Computed values

With PBEsol ΔSCF on r2SCAN+rVV10 geometries, we obtain for a Si atom (bonded to 4 O) of intact adsorbed Si(OEt)4 on a-Al₂O₃ with OH coverage of 7.2 nm⁻² (adsorbed at a surface density of 0.45 × 10¹⁴ per cm²) (remark: its lab check passed, but had no case like this; one small patch, and a learned potential made the glass; the surface is metastable, as it has a lower form) a core-level Si 2p3/2 binding energy (from the vacuum level of the adsorbate-free surface, calibrated to one measured line) of 108.08 eV.